Calculated properties

Task: estimate the PBEsol+DMFT result for FeIr₃ [P6₃/mmc] (constrained to the MoIr₃ lattice).
Answer: largest lasting moment of a d shell in the paramagnet 1.707 μB, largest instantaneous moment of a d shell 2.401 μB and mass enhancement of the quasiparticles 2.066

Task: estimate the PBEsol+DMFT result for Ir₃RhCo₆ [P3m1].
Answer: largest lasting moment of a d shell in the paramagnet 0.904 μB, largest instantaneous moment of a d shell 1.674 μB and mass enhancement of the quasiparticles 2.067

Task: estimate the PBEsol+DMFT result for CoPtAs [P4/nmm].
Answer: largest lasting moment of a d shell in the paramagnet 0.085 μB, largest instantaneous moment of a d shell 1.374 μB and mass enhancement of the quasiparticles 1.193

Q: What does PBEsol+DMFT give for Ca₂RuO₄ [Cmce] (external pressure of 8 GPa)?
A: The largest lasting moment of a d shell in the paramagnet is 1.101 μB, the largest instantaneous moment of a d shell is 1.804 μB and the mass enhancement of the quasiparticles is 2.701.